Simulation summary

Compound	Symmetry	Case	Functional	Result
MgZnO2	P3m1	-	HSE06	static dielectric constant 6.9
ZnBeSe2	No. 122	-	r2SCAN	formation energy -0.88 eV per atom
ThIr3B2	No. 191	-	r2SCAN, with independent particles	film's extinction coefficient k at 248 nm 2.11; film's refractive index n at 248 nm 2.34
Ag5Al6	No. 12	spin-orbit: if heavy	isotropic Eliashberg theory in r2SCAN	superconducting temperature by isotropic Eliashberg theory in r2SCAN, with any correction for spin-orbit coupling 0.3 K